Computed values

adsorbate-free Rh (111) facet, surface Rh atom (bonded to 9 Rh, and to N of the adsorbate; 0.2 Å above the adsorbate-free surface's top heavy atom) beside intact adsorbed N2, surface coverage 1.01 nm⁻² by r²SCAN on r²SCAN+rVV10 geometries => Bader charge of Rh (ground state) 0.14 e, Bader charge of Rh (with the core hole, counting its charge) 0.01 e